Simulation summary

r2SCAN+rVV10 run on amorphous niobium titanium oxide (Ti/(Nb+Ti) = 0.46) (remark: a learned potential made the glass) finished: density = 4.220 g/cm³, Young's modulus = 92.8 GPa, mean coordination of the cations = 5.64, mean bond length = 1.952 Å, formation energy = -3.03 eV/atom
r²SCAN run on amorphous Co59B30Zr11 (remark: a learned potential made the glass) finished: density = 7.723 g/cm³, mean coordination = 11.7, mean bond length = 2.430 Å, formation energy = -0.142 eV/atom